Computed values

Ga2AlN2P [Imm2], (100) surface, 10.2 Å film; DFT (PBEsol); surface energy σ 1.01 J/m²
CsI2Br (010) [Pnma, orthorhombic], film thickness 13.1 Å; TM (remark: doubtful: it includes the strain energy of another functional's geometry); surface energy σ 0.11 J/m²